* KLaCu2Sb2S6 [Pmn2_1], (120) slab: the study of adsorption in HSE06+D4 (starting from r²SCAN+rVV10's structures) CO adsorption energy (HSE06+D4) -0.93 eV
* Nd3NS3 [Pnma], (100) slab: the study of adsorption in HSE06+D4 (starting from r²SCAN's structures) CO adsorption energy (HSE06+D4) -0.44 eV
* AgAlGeS4 [I-4], (110) slab, slab: large: the study of adsorption in HSE06+D4 (starting from r²SCAN's structures) CO adsorption energy (HSE06+D4) -0.25 eV
* Ag5Hf2F13 [P-1], (011) slab: the study of adsorption in HSE06+D4 (starting from r²SCAN+rVV10's structures) CO adsorption energy (HSE06+D4) -0.81 eV
* LiCuZnSiS4 [I-4], (110) slab, slab: large: the study of adsorption in HSE06+D4 (starting from r²SCAN's structures) CO adsorption energy (HSE06+D4) -0.84 eV
* Ag2MnTeO6 [P-31c], (0001) slab, slab: large: the study of adsorption in HSE06+D4 (starting from r²SCAN's structures) CO adsorption energy (HSE06+D4) -0.82 eV
* chalcopyrite BeSnP2, (110) slab, slab: large: the study of adsorption in HSE06+D4 (starting from r²SCAN+rVV10's structures) CO adsorption energy (HSE06+D4) -0.78 eV
* LaBi2CuO4Br2 [I-4m2], (001) slab, slab: large: the study of adsorption in HSE06+D4 (starting from r²SCAN's structures) CO adsorption energy (HSE06+D4) -0.86 eV
* CuInHfS4 [P4122], (110) surface, slab: large: the study of adsorption in HSE06+D4 (starting from r²SCAN+rVV10's structures) CO adsorption energy (HSE06+D4) -0.70 eV
* Sc4GeP3 [Pm-3m], (100) slab: the study of adsorption in HSE06+D4 (starting from r²SCAN's structures) (remark: on one of two sides that nearly tie) CO adsorption energy (HSE06+D4) -0.80 eV, E_ads(H) − E_ads(CO) (HSE06+D4) 0.21 eV
* CsCuHfS3 [Cmcm], (010) slab, slab: large: the study of adsorption in HSE06+D4 (starting from r²SCAN+rVV10's structures) CO adsorption energy (HSE06+D4) -0.31 eV
* monoclinic Ga2Se3, (010) slab, slab: large: the study of adsorption in HSE06+D4 (starting from r²SCAN+rVV10's structures) CO adsorption energy (HSE06+D4) -0.50 eV